[HSE06] orthorhombic TiNbWAl9 (Fmm2, No. 42): formation energy = -0.4 eV per atom
[PBEsol] tetragonal Ga2N (I41/amd, No. 141) (remark: without LO-TO splitting): highest zone-center phonon frequency = 551 cm⁻¹
[r2SCAN+rVV10] tetragonal SrCd4 (I4/mmm, No. 139): volume = 26 Å³ per atom
[PBEsol] triclinic InGa3S2Te4 (P1, No. 1): bulk modulus = 25 GPa
[LDA] trigonal HfVPtS6 (P3m1, No. 156) (remark: doubtful: it includes the strain energy of another functional's geometry): formation energy = -1.0 eV per atom
[HSE06] trigonal SnSeTe (P-3m1, No. 164), keeping the TiSeTe lattice: density of states within about 0.2 eV of the Fermi level = 0.408 states/eV per atom
[PBEsol] tetragonal SrMgPd2Ga (I-4m2, No. 119): formation energy = -0.6 eV per atom
[mBJ] Mg3ZnO4 (Pmm2), +3% biaxial strain in the (001) plane, other dimensions held: calculated band gap = 3.7 eV